Computed values

[LDA] Na₆LaLuAs₄ (sodium lanthanum lutetium arsenide) (C2/m, No. 12) (remark: doubtful: it includes the strain energy of another functional's geometry): mixing energy relative to Na₃LaAs₂ and Na₃LuAs₂ in the P-3m1 structure = 10.78 meV/atom